Simulation summary

The (010) surface plane of monoclinic Sr2CoReO6 [No. 14] (5.5 Å thick layer) was studied in r2SCAN (remark: not the ground state), where its largest spin moment on one atom equals 2.359 μB. TiTa$_{4}$C$_{4}$ [I4/m] was studied in PBEsol, where its density of states within about 0.4 eV of the Fermi level equals 0.406 states/eV per atom. A (100)-oriented surface of Ir$_{8}$In [I4/mmm] (8.2-Å-thick slab) was studied in PBEsol, where its work function equals 5.02 eV. A (100)-oriented surface of MnAgZn [P4/nmm] (4.2-Å-thick slab) was studied in PBEsol (remark: doubtful: the cell's symmetry or starting geometry may have kept it from a lower structure), where its surface energy equals 1.85 J/m2. The (10-10) surface of Sc3Sb2S [P-3m1] (13.6 Å film) was studied in HSEsol+SOC, where its work function equals 3.54 eV. Within r²SCAN+D3(BJ)-ATM, Na substituting for Sr (10-fold site) in Sr$_{3}$TiO$_{5}$ [I4/mcm] (1 out of 12) is found to have a substitution energy of 4.24 eV. Within LDA, As substituting for S (site 2 of 3) in wurtz-stannite Ag$_{2}$CdGeS$_{4}$ (1 out of 16) (remark: doubtful: the moment doesn't fit the electron count, so bands are partly filled on this k-mesh) is found to have a calculated gap between filled and empty levels of 0.000 eV. A (001)-oriented film of CsF$_{2}$ (roughly 11 angstroms thick) was studied in PBEsol, where its lattice constant a equals 4.151 Å, its mean distance to the nearest neighbour equals 2.223 Å and its height between the outermost atoms equals 8.823 Å. Within r²SCAN+SOC, SrPtZn [P$\bar{6}$2m] is found to have a density of states within about 0.2 eV of the Fermi level of 0.260 states/eV per atom. A (110)-oriented surface of Ir$_{4}$Co [I4/m] (4.2-Å-thick slab) was studied in PBEsol, where its density of states within about 0.2 eV of the Fermi level equals 1.839 states/eV per atom, its spin polarisation near the Fermi level equals -12.97 % and its largest spin moment on one atom equals 1.125 μB. A (100)-oriented surface of LaTiO$_{3}$ [C2/m] (13.1-Å-thick slab) was studied in r2SCAN, where its density of states within about 0.2 eV of the Fermi level equals 0.219 states/eV per atom. A (100)-oriented surface of CdHgS$_{2}$ [P$\bar{4}$m2] (6.2-Å-thick slab) was studied in LDA, where its calculated smallest direct gap equals 1.156 eV. Within PET-OMat-S (machine-learned potential), a (100)-oriented surface of Ru$_{4}$Ir$_{4}$Co [I4/mmm] (8.0-Å-thick slab) is found to have a surface energy of 2.87 J/m2. Within HSE06, a neutral O vacancy (next to 1 Si and 3 Zn) in MgZn3Si2O8 [Imm2] (28-atom cell) is found to have a calculated widest gap near the Fermi level of 2.212 eV and a calculated gap between filled and empty levels of 2.212 eV. A neutral Au interstitial in Ca3Au2Zn9 [C2/m] (28-atom cell, from the pure elements) was studied in mBEEF (remark: doubtful: it includes the strain energy of another functional's geometry), where its formation energy equals 0.59 eV. WRu5 [P-62m] was studied in MACE-MPA-0 (machine-learned potential), where its lowest optical phonon at the zone centre (negative if imaginary) equals 108.7 cm⁻¹.